Calculated properties

LDA on r2SCAN+rVV10 geometries gives a free-standing (-111) film of 6 cation layers cut from monoclinic (P21/c) HfO2 (bare, doped with 1 La for Hf and 1 interstitial H per 44 Å² cell, dopants in the second cation layer) (remark: not checked against measurements) a solution energy (taking up hexagonal La2O3 and H2O and giving off monoclinic HfO2) of 0.547 eV per La and a change on doping in the vacuum-level step (face near the dopants minus far face) of 0.61 eV.